{"compound": "ThNi₂Si₂", "space_group": "P4/nmm, tetragonal", "method": "r2SCAN meta-GGA", "bulk modulus B [GPa]": 162}
{"compound": "Cs₂Pd₃S₄", "space_group": "Fmmm, orthorhombic", "method": "r2SCAN meta-GGA", "bulk modulus B [GPa]": 24}
{"compound": "V₂CAs MAX phase", "method": "r2SCAN meta-GGA", "bulk modulus B [GPa]": 216}
{"compound": "Mg₂HgZnSe₄", "space_group": "I4̄2m, tetragonal", "method": "r2SCAN+rVV10", "bulk modulus B [GPa]": 55}
{"compound": "Sc₅ZrN₄", "space_group": "C2/m, monoclinic", "method": "r2SCAN meta-GGA", "bulk modulus B [GPa]": 150}
{"compound": "Ra₃Lu₄O₉", "space_group": "R3̄, rhombohedral", "method": "r2SCAN+rVV10", "bulk modulus B [GPa]": 122}
{"compound": "Sr₂Mg₁₂Pd₇", "space_group": "P6̄, hexagonal", "method": "r2SCAN+rVV10", "bulk modulus B [GPa]": 63}
{"compound": "Sc₂RuIn", "space_group": "P4/mmm, tetragonal", "method": "r2SCAN meta-GGA", "bulk modulus B [GPa]": 101}
{"compound": "KMo₃Se₃", "space_group": "P6₃/m, hexagonal", "method": "r2SCAN meta-GGA", "bulk modulus B [GPa]": 35}
{"compound": "BiZr₄Te₃", "space_group": "P6̄m2, hexagonal", "method": "r2SCAN+D4", "bulk modulus B [GPa]": 98}
{"compound": "KZnAs", "space_group": "P63/mmc", "method": "r2SCAN+rVV10", "bulk modulus B [GPa]": 38}
{"compound": "HfNb₃C₄", "space_group": "Pm3̄m, cubic", "method": "DFT-LDA", "bulk modulus B [GPa]": 316}